Calculations on Cr on Zr's site in ZrO2 [Pca21] (with the pure elements as reservoirs) with hybrid DFT (HSE06) (remark: a hybrid suits this metal reservoir poorly; not checked against measurements) yield a formation energy with Fermi level at valence band top (charge -2) of 12.00 eV.
With r2SCAN with HSE06 band edges, we obtain for an In_C center in 4H-silicon carbide (at the 2b Wyckoff position, CN = 4 (Si), d_avg = 1.88 Å, growth conditions most favourable for incorporation, Δμ(In) = 0 eV, Δμ(C) = -0.59 eV, zero = pure element) (remark: not converged with the cell's size; an unsure finite-size correction; not checked against measurements) a formation energy with Fermi level at valence band top (charge +4) of 5.52 eV and a formation energy with Fermi level at valence band top (charge +3) of 5.81 eV.
With r2SCAN with HSE06 band edges, we obtain for a Sc_Si center in quartz (silica) [#154] (optimal growth conditions for doping, Sc at -8.22 eV and Si at -6.86 eV on a chemical-potential scale where the pure elements are 0) (remark: not converged with the cell's size; not checked against measurements) a formation energy with Fermi level at valence band top (charge +2) of 2.65 eV, a formation energy with Fermi level at valence band top (charge -1) of 5.66 eV and a formation energy with Fermi level in mid gap of 1.76 eV.
Calculations on C on P's site in zinc-blende GaP [F-43m] (in the growth that favours it most, with chemical potentials relative to the elements of 0 eV for C and -1.05 eV for P) with r2SCAN with HSE06 band edges (remark: not checked against measurements) yield a formation energy with Fermi level at valence band top (charge -1) of 2.33 eV and a formation energy with Fermi level in mid gap of 1.20 eV.
With r2SCAN with HSE06 band edges + a polaron self-interaction correction, we obtain for a F_O center in B-tantalum pentoxide (2-coordinate 8f site with Ta neighbors at d_mean = 1.92 Å, in the growth limit that most favors the defect, μ_F = -4.48 eV and μ_O = -4.29 eV taking the pure elements as zero) (remark: not checked against measurements) a formation energy with Fermi level at valence band top (charge 0) of 0.56 eV.
With r2SCAN with HSE06 band edges, we obtain for a Si_i center in alpha-alumina (dopant-favourable growth limit, μ_Si − μ_Si(elemental) = 0 eV) (remark: a lower state may be missing; an unsure finite-size correction; not checked against measurements) a formation energy with Fermi level at valence band top (charge +4) of -9.80 eV, a formation energy with Fermi level at valence band top (charge +3) of -5.80 eV, a formation energy with Fermi level at valence band top (charge -4) of 41.29 eV and a formation energy with Fermi level in mid gap of 6.37 eV.
Calculations on a Rh_Ti center in anatase titanium dioxide (optimal growth conditions for doping, Rh at -0.32 eV and Ti at -7.44 eV on a chemical-potential scale where the pure elements are 0) with r2SCAN with HSE06 band edges (remark: not checked against measurements) yield a formation energy with Fermi level at valence band top (charge +3) of -1.82 eV, a formation energy with Fermi level at valence band top (charge +2) of -1.34 eV, a formation energy with Fermi level at valence band top (charge +1) of -0.16 eV, a formation energy with Fermi level at valence band top (charge 0) of 1.41 eV, a formation energy with Fermi level at valence band top (charge -1) of 3.50 eV and a formation energy with Fermi level in mid gap of 1.41 eV.
Calculations on a F_S center in tungstenite (tungsten disulfide) [#194] (optimal growth conditions for doping, F at -3.4 eV and S at -1.37 eV on a chemical-potential scale where the pure elements are 0) with r2SCAN+rVV10 with HSE06 band edges (remark: not checked against measurements) yield a formation energy with Fermi level at valence band top (charge +1) of 1.08 eV, a formation energy with Fermi level at valence band top (charge 0) of 1.86 eV, a formation energy with Fermi level at valence band top (charge -1) of 3.21 eV and a formation energy with Fermi level in mid gap of 1.86 eV.